Calculated properties

Task: estimate the ωB97X-D3(BJ) result for the gas-phase addition OsO4 + SiH4 → OsO3(SiH3)(OH) (remark: a species has a lower, rearranged form).
Answer: Hirshfeld partial charge on Os in the reaction product 0.75 e

Q: What does r²SCAN+rVV10 on rescaled PBEsol geometries give for an open step edge running parallel to [11-2] on N-terminated (111) terraces of titanium(III) nitride in Fm-3m (unreconstructed, one layer high, from the vicinal (375) surface with terraces 7.4 Å wide, second lowest-energy edge termination in PBEsol at midway chemical potentials, whose least coordinated atom is N with 2 neighbours, stoichiometric) (remark: such dipoles came out smaller than the few measured ones)?
A: The step-induced dipole moment μ per edge repeat (μ > 0 lowers the work function) is 0.815 D.